tetragonal Be$_{4}$Te$_{3}$Se in I$\bar{4}$2m, temperature: 900, bands: hse06, carriers: electrons, doping: 19 by r2SCAN's bands fitted to HSE06's (with spin-orbit coupling) => electronic band gap used (HSE06 hybrid functional, spin-orbit effects included) 2.46 eV
AgHg2AlSe4 in I-42m by r2SCAN's bands fitted to HSE06's (with spin-orbit coupling) => electronic band gap used (HSE06 hybrid functional, spin-orbit effects included) 0.93 eV
rhombohedral Zn$_{2}$TeSe in R3m by r2SCAN's bands fitted to HSE06's (with spin-orbit coupling) => electronic band gap used (HSE06 hybrid functional, spin-orbit effects included) 1.18 eV
tetragonal Si$_{2}$BP in I$\bar{4}$2d, temperature: 900, bands: hse06, carriers: electrons, doping: 19 by r2SCAN's bands fitted to HSE06's (with spin-orbit coupling) => electronic band gap used (HSE06 hybrid functional, spin-orbit effects included) 0.92 eV
rhombohedral ZrGeO$_{3}$ in R$\bar{3}$ by r2SCAN's bands fitted to HSE06's (with spin-orbit coupling) => electronic band gap used (HSE06 hybrid functional, spin-orbit effects included) 2.86 eV
monoclinic LaVN$_{3}$ in P2$_{1}$/c, temperature: 900, bands: hse06, carriers: electrons, doping: 19 by r2SCAN's bands fitted to HSE06's (with spin-orbit coupling) => electronic band gap used (HSE06 hybrid functional, spin-orbit effects included) 1.59 eV
rhombohedral Sr$_{2}$SbBr in R$\bar{3}$m by r2SCAN's bands fitted to HSE06's (with spin-orbit coupling) => electronic band gap used (HSE06 hybrid functional, spin-orbit effects included) 1.42 eV
Na2Sr3P4 in P21/c by r2SCAN's bands fitted to HSE06's (with spin-orbit coupling) => electronic band gap used (HSE06 hybrid functional, spin-orbit effects included) 1.57 eV
tetragonal CsKTe in P4/nmm by r2SCAN's bands fitted to HSE06's (with spin-orbit coupling) => electronic band gap used (HSE06 hybrid functional, spin-orbit effects included) 2.71 eV
trigonal Na$_{2}$CdTeS in P3m1 by r2SCAN's bands fitted to HSE06's (with spin-orbit coupling) => electronic band gap used (HSE06 hybrid functional, spin-orbit effects included) 1.95 eV
monoclinic Rb$_{2}$W$_{2}$O$_{7}$ in P2$_{1}$/c by r2SCAN's bands fitted to HSE06's (with spin-orbit coupling) => electronic band gap used (HSE06 hybrid functional, spin-orbit effects included) 3.81 eV
tetragonal MgZnTe$_{2}$ in I$\bar{4}$2d, temperature: 900, bands: hse06, carriers: electrons, doping: 19 by r2SCAN's bands fitted to HSE06's (with spin-orbit coupling) => electronic band gap used (HSE06 hybrid functional, spin-orbit effects included) 2.52 eV
kesterite-type Cu$_{2}$ZnSiTe$_{4}$, temperature: 600, bands: hse06, carriers: electrons, doping: 19 by r2SCAN's bands fitted to HSE06's (with spin-orbit coupling) => electronic band gap used (HSE06 hybrid functional, spin-orbit effects included) 1.23 eV
monoclinic W$_{2}$SbAs$_{3}$O$_{12}$ in Pm by r2SCAN's bands fitted to HSE06's (with spin-orbit coupling) => electronic band gap used (HSE06 hybrid functional, spin-orbit effects included) 3.15 eV
triclinic K$_{4}$U$_{5}$O$_{15}$(TeO$_{3}$)$_{2}$ in P$\bar{1}$ by r2SCAN's bands fitted to HSE06's (with spin-orbit coupling) => electronic band gap used (HSE06 hybrid functional, spin-orbit effects included) 3.33 eV
tetragonal Ag$_{2}$CdSiTe$_{4}$ in I$\bar{4}$, temperature: 600, bands: hse06, carriers: electrons, doping: 19 by r2SCAN's bands fitted to HSE06's (with spin-orbit coupling) => electronic band gap used (HSE06 hybrid functional, spin-orbit effects included) 1.26 eV
defect chalcopyrite HgGa$_{2}$Te$_{4}$ by r2SCAN's bands fitted to HSE06's (with spin-orbit coupling) => electronic band gap used (HSE06 hybrid functional, spin-orbit effects included) 1.25 eV
rhombohedral NaInO$_{2}$ in R$\bar{3}$m by r2SCAN's bands fitted to HSE06's (with spin-orbit coupling) => electronic band gap used (HSE06 hybrid functional, spin-orbit effects included) 3.59 eV
monoclinic Cd$_{3}$Se$_{2}$S in Cc by r2SCAN's bands fitted to HSE06's (with spin-orbit coupling) => electronic band gap used (HSE06 hybrid functional, spin-orbit effects included) 1.56 eV
monoclinic Cu$_{2}$Ga$_{2}$TeSe$_{3}$ in C2 by r2SCAN's bands fitted to HSE06's (with spin-orbit coupling) => electronic band gap used (HSE06 hybrid functional, spin-orbit effects included) 1.25 eV
In3AsSe3 in Cm by r2SCAN's bands fitted to HSE06's (with spin-orbit coupling) => electronic band gap used (HSE06 hybrid functional, spin-orbit effects included) 0.91 eV
Cu4HfSe4 in P-43m, temperature: 600, bands: hse06, carriers: electrons, doping: 19 by r2SCAN's bands fitted to HSE06's (with spin-orbit coupling) => electronic band gap used (HSE06 hybrid functional, spin-orbit effects included) 2.42 eV
tetragonal Mg$_{2}$Zn$_{3}$SeS$_{4}$ in I$\bar{4}$m2 by r2SCAN's bands fitted to HSE06's (with spin-orbit coupling) => electronic band gap used (HSE06 hybrid functional, spin-orbit effects included) 3.47 eV
tetragonal Ag$_{2}$CdSiSe$_{4}$ in I$\bar{4}$2m by r2SCAN's bands fitted to HSE06's (with spin-orbit coupling) => electronic band gap used (HSE06 hybrid functional, spin-orbit effects included) 1.37 eV
PbCu2O2 in C2/c by r2SCAN's bands fitted to HSE06's (with spin-orbit coupling) => electronic band gap used (HSE06 hybrid functional, spin-orbit effects included) 1.57 eV
ZrSnO4 in Cmmm by r2SCAN's bands fitted to HSE06's (with spin-orbit coupling) => electronic band gap used (HSE06 hybrid functional, spin-orbit effects included) 3.90 eV
orthorhombic Ta$_{2}$Ni$_{3}$S$_{8}$ in Pbam by r2SCAN's bands fitted to HSE06's (with spin-orbit coupling) => electronic band gap used (HSE06 hybrid functional, spin-orbit effects included) 1.08 eV
orthorhombic KAs in P2$_{1}$2$_{1}$2$_{1}$ by r2SCAN's bands fitted to HSE06's (with spin-orbit coupling) => electronic band gap used (HSE06 hybrid functional, spin-orbit effects included) 1.31 eV
triclinic TlTeI$_{3}$ in P1 by r2SCAN's bands fitted to HSE06's (with spin-orbit coupling) => electronic band gap used (HSE06 hybrid functional, spin-orbit effects included) 1.76 eV
orthorhombic LiInTeS in I2$_{1}$2$_{1}$2$_{1}$ by r2SCAN's bands fitted to HSE06's (with spin-orbit coupling) => electronic band gap used (HSE06 hybrid functional, spin-orbit effects included) 2.27 eV
NaMg(SO4)F·2H2O in P21/m by r2SCAN's bands fitted to HSE06's (with spin-orbit coupling) => electronic band gap used (HSE06 hybrid functional, spin-orbit effects included) 7.05 eV
monoclinic BaSiP$_{2}$ in C2/c, temperature: 600, bands: hse06, carriers: holes, doping: 19 by r2SCAN's bands fitted to HSE06's (with spin-orbit coupling) => electronic band gap used (HSE06 hybrid functional, spin-orbit effects included) 1.42 eV